{"formula": "La5AuSn3", "sg": "P63/mcm", "xc": "r2SCAN meta-GGA", "calculated energy gap including spin-orbit interaction [eV]": 0.00}
{"formula": "HfCo4As2", "sg": "P4_2/mnm", "xc": "r2SCAN meta-GGA", "calculated energy gap including spin-orbit interaction [eV]": 0.00}
{"formula": "LaAu4Al", "sg": "Cmmm", "xc": "r2SCAN meta-GGA", "calculated energy gap including spin-orbit interaction [eV]": 0.00}
{"formula": "Bi3OTe3", "sg": "P6_3/m", "xc": "HSE06 hybrid DFT", "calculated energy gap including spin-orbit interaction [eV]": 0.00}
{"formula": "V5Ru6Pt", "sg": "Immm", "xc": "r2SCAN meta-GGA", "calculated energy gap including spin-orbit interaction [eV]": 0.00}
{"formula": "Mg3Pt4Ge4", "sg": "Immm", "xc": "r2SCAN meta-GGA", "calculated energy gap including spin-orbit interaction [eV]": 0.00}
{"formula": "Pd4Te3Se2", "sg": "C2/m", "xc": "HSE06 hybrid DFT", "calculated energy gap including spin-orbit interaction [eV]": 0.00}
{"formula": "TaNbVMo", "sg": "Imm2", "xc": "r2SCAN meta-GGA", "calculated energy gap including spin-orbit interaction [eV]": 0.00}
{"formula": "Ni2Te3Se", "sg": "C2/m", "xc": "HSE06 hybrid DFT", "calculated energy gap including spin-orbit interaction [eV]": 0.00}
{"formula": "La3RuI3", "sg": "P2_1/m", "xc": "r2SCAN+rVV10", "calculated energy gap including spin-orbit interaction [eV]": 0.00}
{"formula": "PaPuGa6", "sg": "P-6m2", "xc": "r2SCAN meta-GGA", "calculated energy gap including spin-orbit interaction [eV]": 0.00}
{"formula": "Au9Ga2Bi", "sg": "P6/mmm", "xc": "r2SCAN meta-GGA", "calculated energy gap including spin-orbit interaction [eV]": 0.00}
{"formula": "WMoC", "sg": "P21/c", "xc": "r2SCAN meta-GGA", "calculated energy gap including spin-orbit interaction [eV]": 0.00}
{"formula": "Ni5Pt", "sg": "Cmmm", "xc": "r2SCAN meta-GGA", "calculated energy gap including spin-orbit interaction [eV]": 0.00}
{"formula": "Te2Se", "sg": "P-3m1", "xc": "HSE06 hybrid DFT", "calculated energy gap including spin-orbit interaction [eV]": 0.00}
{"formula": "Au7In2Bi", "sg": "Cmmm", "xc": "HSE06 hybrid DFT", "calculated energy gap including spin-orbit interaction [eV]": 0.00}
{"formula": "NpTa2N4", "sg": "Cmcm", "xc": "r2SCAN meta-GGA", "calculated energy gap including spin-orbit interaction [eV]": 0.00}
{"formula": "Ba3Au3Ga2", "sg": "Cmcm", "xc": "r2SCAN meta-GGA", "calculated energy gap including spin-orbit interaction [eV]": 0.00}
{"formula": "U2Am3O10", "sg": "C2/m", "xc": "r2SCAN+U", "calculated energy gap including spin-orbit interaction [eV]": 0.00}
{"formula": "La2BiN", "sg": "P4/nmm", "xc": "HSE06 hybrid DFT", "calculated energy gap including spin-orbit interaction [eV]": 0.00}
{"formula": "Ba5GaI5", "sg": "C2/m", "xc": "HSE06 hybrid DFT", "calculated energy gap including spin-orbit interaction [eV]": 0.00}
{"formula": "La4SnSb2Te", "sg": "I-4m2", "xc": "r2SCAN+rVV10", "calculated energy gap including spin-orbit interaction [eV]": 0.00}
{"formula": "Sr2NiOsO6", "sg": "R-3", "xc": "r2SCAN+U", "calculated energy gap including spin-orbit interaction [eV]": 0.00}
{"formula": "Sc3SbN2", "sg": "P63/mmc", "xc": "r2SCAN meta-GGA", "calculated energy gap including spin-orbit interaction [eV]": 0.00}
{"formula": "Ba2SnAs2", "sg": "P4/mbm", "xc": "HSE06 hybrid DFT", "calculated energy gap including spin-orbit interaction [eV]": 0.00}
{"formula": "Pd5PtGa2", "sg": "Pbam", "xc": "r2SCAN meta-GGA", "calculated energy gap including spin-orbit interaction [eV]": 0.00}
{"formula": "Ca2Pd2Pt4P", "sg": "I4/mmm", "xc": "r2SCAN meta-GGA", "calculated energy gap including spin-orbit interaction [eV]": 0.00}
{"formula": "Hf2ZrZn", "sg": "P4/mmm", "xc": "r2SCAN meta-GGA", "calculated energy gap including spin-orbit interaction [eV]": 0.00}
{"formula": "La6Ga11TaO28", "sg": "C2", "xc": "r2SCAN meta-GGA", "calculated energy gap including spin-orbit interaction [eV]": 4.23}
{"formula": "Cs2TeCl", "sg": "Cmcm", "xc": "HSE06 hybrid DFT", "calculated energy gap including spin-orbit interaction [eV]": 0.00}
{"formula": "MgWNi14", "sg": "P4/mmm", "xc": "r2SCAN meta-GGA", "calculated energy gap including spin-orbit interaction [eV]": 0.00}
{"formula": "AgAuZnGa", "sg": "F-43m", "xc": "r2SCAN meta-GGA", "calculated energy gap including spin-orbit interaction [eV]": 0.00}